α-Ga2O3 [R-3c], Ga-site Cu (CuGa), charge state 0, 2 unpaired spins, defect concentration 1e20 cm⁻³, at 300 K in the relaxation time approximation by PBEsol (partly with r2SCAN force constants) + T-matrix and Boltzmann transport (remark: the same calculation in r2SCAN missed its lab check; leaves out scattering by the defect's spin or reorientation) => ν at 50% cumulative κ_L 2.5 THz, phonon mean free path ℓ at which the normalised accumulated κ is 50% 67 nm
wurtzite InN [P63mc], As on N's site, neutral, 1e20 defects/cm³, 300 K, relaxation-time approximation by r2SCAN + T-matrix and Boltzmann transport (remark: this method missed its lab check) => ν at 50% cumulative κ_L 2.5 THz, phonon mean free path ℓ at which the normalised accumulated κ is 50% 190 nm
monoclinic HfO2 [P21/c], Se on O's site, threefold O site, neutral, Se relaxed off the site, 1e20 defects/cm³, 300 K, relaxation-time approximation by r2SCAN + T-matrix and Boltzmann transport (remark: this method missed its lab check; the host's anharmonic force constants fit less well than usual) => ν at 50% cumulative κ_L 2.1 THz, phonon mean free path ℓ at which the normalised accumulated κ is 50% 38 nm
w-AlN, Al-site Ag (AgAl), 300 K, defect conc. 1E20/cm3, q = +1, 3 unpaired e⁻, relaxation-time approx., excl. free-carrier scattering by r2SCAN + T-matrix and Boltzmann transport (remark: this method missed its lab check on dopants that give free carriers; the defect's scattering is probably a little low; leaves out scattering by the defect's spin or reorientation) => ν at 50% cumulative κ_L 5.8 THz, phonon mean free path ℓ at which the normalised accumulated κ is 50% 66 nm
wurtzite GaN [P63mc], Na on Ga's site, charge +1, 3 unpaired electrons, no free-carrier scattering, 1e20 defects/cm³, 300 K, relaxation-time approximation by HSE06 (partly with r2SCAN force constants) + T-matrix and Boltzmann transport (remark: the same calculation in r2SCAN missed its lab check on dopants that give free carriers; the defect's scattering is probably a little low; leaves out scattering by the defect's spin or reorientation; the change in the bonds probably reaches beyond the atoms calculated; from a small supercell, whose images affect the defect strongly) => ν at 50% cumulative κ_L 1.8 THz, phonon mean free path ℓ at which the normalised accumulated κ is 50% 690 nm
ZnInGaO4 [R3m], O-site As (AsO), site: O, ordered, coordinated by 1 Ga + 3 Zn, q = 0, 1 unpaired electron, 1e20 cm⁻³, T = 300 K, RTA by HSE06 (partly with r2SCAN force constants) + T-matrix and Boltzmann transport (remark: the same calculation in r2SCAN missed its lab check; leaves out scattering by the defect's spin or reorientation; the real, disordered material conducts heat much less well) => ν at 50% cumulative κ_L 1.3 THz, phonon mean free path ℓ at which the normalised accumulated κ is 50% 180 nm